* monoclinic GaPt2Zr2 (C2/c, #15): DFT (r2SCAN) cell volume per atom 18.0 A^3/atom
* tetragonal In5TiSc4 (P4/mmm, #123): PET-OMat-S (machine-learned potential) bulk modulus K 68 GPa
* tetragonal PdK3H5 (P4/mbm, #127), Ag atom occupying a K lattice site (10-fold site), 1 in 12: DFT (PBEsol) substitutional energy 1.26 eV
* hexagonal TaGe2 (P6222, #180): optB86b-vdW average DOS within approximately ±0.4 eV of the Fermi level 0.321 states/eV per atom
* gamma′-AlNi3: DFT (PBEsol) bulk modulus K 204 GPa [measured: bulk modulus = 173.9 GPa (L1_2)]
* rhombohedral Zn2AuY4Mg (R-3m, #166), neutral Y-on-Mg antisite, 32-atom cell, from the pure elements: vdW-DF2 (remark: doubtful: it includes the strain energy of another functional's geometry) formation energy 1.56 eV
* monoclinic Pd3MgP(010) surface (P21/m, #11), 7.8 Å film: HSE12s electron work function 4.60 eV
* tetragonal Pd2SrSi2(100) surface (I4/mmm, #139), 8.5 Å film: HSEsol average DOS within approximately ±0.2 eV of the Fermi level 0.470 states/eV per atom